DFT results

Compound & Space group & Method & Remark & Effective mass of electrons [m_e] \\
\hline
FrK$_{2}$NbO$_{4}$ & I$\bar{4}$2m, #121 & TASK & - & 2.33 \\
K$_{2}$AgAuC$_{4}$ & Pmmm, #47 & r2SCAN meta-GGA & - & 0.38 \\
GaAl7As8 & Pmm2 & r2SCAN meta-GGA & doubtful & 0.34 \\
InGeS$_{3}$ & P$\bar{3}$1m, #162 & DFT-LDA & - & 0.18 \\